Calculated properties

At the PET-MAD-S 1.6 (machine-learned potential) level, Cs$_{2}$TeF$_{4}$Cl$_{2}$ [I4/mmm] shows a minimum optical phonon frequency ω$_{min}$ at the Γ point (imaginary modes negative) of -37.74 cm^-1.